Simulation summary

PET-MAD-S 1.6+D3(BJ) (machine-learned potential) predicts that InGeTe3 in R-3, no. 148 has a bulk modulus B of 27 GPa.
DFT-r2SCAN gives ScSeO in P-1, no. 2 (remark: doubtful: the k-mesh, or the interpolation on it, may be too coarse) a bulk modulus B of 37 GPa.
DFT-r2SCAN gives Ag7Al in Pmmm a bulk modulus B of 107 GPa.
HISS gives Cs2MnBr4 in I4/mmm, no. 139 (remark: not the ground state) a bulk modulus B of 17 GPa.
PET-OMAD-S (machine-learned potential) predicts that Cu2ZnPbS4 in P-42m, no. 111 has a bulk modulus B of 69 GPa.
DFT-PBEsol gives CsYS2 in P63/mmc, no. 194 a bulk modulus B of 46 GPa.
MACE-MPA-0 (machine-learned potential) predicts that RuPb2 in P4/mmm, no. 123 has a bulk modulus B of 55 GPa.
PET-OMAD-S (machine-learned potential) gives Pd4CuAg in C2/m, no. 12 a bulk modulus B of 173 GPa.
WC gives CdTiGa2 in P4/mmm, no. 123 a bulk modulus B of 106 GPa.
MACE-MPA-0 (machine-learned potential) gives Ta3NiGe2Si2 in Pmm2, no. 25 (remark: doubtful: it relaxed to a cell whose proportions differ from the given one's by over 8%) a bulk modulus B of 171 GPa.
DFT-PBEsol predicts that LiScRhSb in F-43m, no. 216 has a bulk modulus B of 119 GPa.
DFT-PBEsol predicts that Ga3Al3P4As2 in P3m1, no. 156 has a bulk modulus B of 80 GPa.
DFT-PBEsol gives Mn2Mo3Pt2Ni3 in P4/mmm, no. 123 (at the lattice parameters of Mn2Fe3Pt2Ni3) a bulk modulus B of 288 GPa.
PET-OMAD-S (machine-learned potential) gives AgInBi in R3m a bulk modulus B of 61 GPa.
PET-OMat-S (machine-learned potential) predicts that TiV3C2N2 in P-6m2 has a bulk modulus B of 294 GPa.
HISS predicts that LiAgGa2Se4 in I-4, no. 82 has a bulk modulus B of 49 GPa.
rigid-ion Morse (force field) predicts that Sr4CaO5 in I4/m, no. 87 has a bulk modulus B of 82 GPa.
SevenNet-0 (machine-learned potential) predicts that Ni3AgCuGa3 in Pmm2 has a bulk modulus B of 122 GPa.
DFT-HSE06 gives W4Mo3 in R-3m, no. 166 a bulk modulus B of 313 GPa.
DFT-HSE06 predicts that Ba2TaPbO6 in P4/mmm, no. 123 has a bulk modulus B of 118 GPa.
DFT-PBEsol predicts that CsAgO2 in Pmmm, no. 47 has a bulk modulus B of 45 GPa.
SevenNet-l3i5 (machine-learned potential) predicts that Zr3GeO in Cmcm, no. 63 has a bulk modulus B of 153 GPa.
PET-OMat-S (machine-learned potential) gives Y2VCo2 in Immm, no. 71 a bulk modulus B of 89 GPa.
PET-OMat-S (machine-learned potential) gives TiCo2PtSi5 in P3m1, no. 156 a bulk modulus B of 162 GPa.